Simulation summary

With r²SCAN, we obtain for Arᵢ migration in cubic Ta (space group Im3̄m, No. 229) (remark: not checked against measurements) a classical energy barrier to three-dimensional migration (no ZPE) of 0.64 eV and a zero-point-corrected energy barrier to three-dimensional migration of 0.63 eV. Calculations on Sᵢ migration in tetragonal WSi₂ (tungsten silicide) (space group I4/mmm, No. 139) with PBEsol on rescaled r2SCAN geometries (remark: not checked against measurements) yield a classical energy barrier to three-dimensional migration (no ZPE) of 1.96 eV and a migration energy Em for three-dimensional diffusion including r2SCAN ZPE of 1.92 eV. With RPBE on rescaled r2SCAN geometries, we obtain for Cᵢ migration in cubic Mo₃Si (molybdenum silicide) (space group Pm3̄n, No. 223) (remark: not checked against measurements) a classical energy barrier to three-dimensional migration (no ZPE) of 0.30 eV and a migration energy Em for three-dimensional diffusion including r2SCAN ZPE of 0.27 eV. Calculations on C migration by the interstitial mechanism in Zr (space group P63/mmc) with RPBE on rescaled r2SCAN geometries (remark: the same calculation in r2SCAN missed its lab check on diffusivities) yield a classical energy barrier to three-dimensional migration (no ZPE) of 2.28 eV and a migration energy Em for three-dimensional diffusion including r2SCAN ZPE of 2.24 eV. With r²SCAN, we obtain for Pᵢ migration in cubic HfN (hafnium nitride) (space group Fm3̄m, No. 225) (in its equilibrium configuration P kicks out a host N atom and occupies its site) (remark: not checked against measurements; the small cell strains the interstitial, raising its energy; the small cell strains the saddle, raising its energy) a classical energy barrier to three-dimensional migration (no ZPE) of 3.21 eV and a zero-point-corrected energy barrier to three-dimensional migration of 3.18 eV. With r2SCAN+rVV10 on rescaled r2SCAN geometries, we obtain for Fᵢ migration in hexagonal MoC (molybdenum carbide) (space group P6̄m2, No. 187) (F kicks out C and takes its lattice site en route) (remark: not checked against measurements) a classical energy barrier to three-dimensional migration (no ZPE) of 2.72 eV and a migration energy Em for three-dimensional diffusion including r2SCAN ZPE of 2.68 eV. With RPBE on rescaled r2SCAN geometries, we obtain for Pᵢ migration in hexagonal WC (tungsten carbide) (space group P6̄m2, No. 187) (in its equilibrium configuration P kicks out a host C atom and occupies its site) (remark: not checked against measurements; the small cell strains the interstitial, raising its energy; the small cell strains the saddle, raising its energy; one hop wasn't confirmed by a DFT saddle, so a barrier may be higher) a classical energy barrier to three-dimensional migration (no ZPE) of 4.45 eV and a migration energy Em for three-dimensional diffusion including r2SCAN ZPE of 4.45 eV. Calculations on Fᵢ migration in tetragonal TiTaN₂ (titanium tantalum nitride) (space group I4₁/amd, No. 141) with RPBE on rescaled r2SCAN geometries (remark: not checked against measurements; the real crystal is probably full of vacancies, unlike this ideal one) yield a classical energy barrier to three-dimensional migration (no ZPE) of 0.90 eV and a migration energy Em for three-dimensional diffusion including r2SCAN ZPE of 0.90 eV. Calculations on Cᵢ migration in orthorhombic RhSi (rhodium silicide) (space group Pnma, No. 62) with PBEsol on rescaled r2SCAN geometries (remark: not checked against measurements) yield a classical energy barrier to three-dimensional migration (no ZPE) of 1.21 eV and a migration energy Em for three-dimensional diffusion including r2SCAN ZPE of 1.18 eV. Calculations on Heᵢ migration in cubic Sc-Al compound ScAl (space group Pm3̄m, No. 221) with r²SCAN (remark: not checked against measurements) yield a classical energy barrier to three-dimensional migration (no ZPE) of 0.40 eV and a zero-point-corrected energy barrier to three-dimensional migration of 0.38 eV. Calculations on Iᵢ migration in orthorhombic TiSi₂ (titanium silicide) (space group Cmcm, No. 63) (in its equilibrium configuration I kicks out a host Si atom and occupies its site) with PBEsol on rescaled r2SCAN geometries (remark: not checked against measurements; the lowest interstitial has a host atom off its site, which may take a high barrier to reach; the small cell strains the interstitial, raising its energy; the small cell strains the saddle, raising its energy; a lower path may have been missed; reaching this path from the most stable site may cost more) yield a classical energy barrier to three-dimensional migration (no ZPE) of 3.03 eV and a migration energy Em for three-dimensional diffusion including r2SCAN ZPE of 3.02 eV. Calculations on Cl migration by the interstitial mechanism in Ti (space group P63/mmc) with r²SCAN (remark: not checked against measurements) yield a classical energy barrier to three-dimensional migration (no ZPE) of 1.57 eV and a zero-point-corrected energy barrier to three-dimensional migration of 1.55 eV. Calculations on B migration by the interstitial mechanism in Ta2C (space group P-3m1) with PBEsol on rescaled r2SCAN geometries (remark: not checked against measurements; a lower path may have been missed) yield a classical energy barrier to three-dimensional migration (no ZPE) of 3.98 eV and a migration energy Em for three-dimensional diffusion including r2SCAN ZPE of 3.97 eV. With r²SCAN, we obtain for Fᵢ migration in hexagonal Hf (space group P6₃/mmc, No. 194) (remark: not checked against measurements) a classical energy barrier to three-dimensional migration (no ZPE) of 1.47 eV and a zero-point-corrected energy barrier to three-dimensional migration of 1.47 eV. Calculations on Nᵢ migration in cubic NiSi₂ (nickel silicide) (space group Fm3̄m, No. 225) with r²SCAN (remark: not checked against measurements) yield a classical energy barrier to three-dimensional migration (no ZPE) of 0.39 eV and a zero-point-corrected energy barrier to three-dimensional migration of 0.35 eV. With PBEsol on rescaled r2SCAN geometries, we obtain for Heᵢ migration in cubic Rh-Al compound RhAl (space group Pm3̄m, No. 221) (remark: not checked against measurements) a classical energy barrier to three-dimensional migration (no ZPE) of 0.43 eV and a migration energy Em for three-dimensional diffusion including r2SCAN ZPE of 0.37 eV.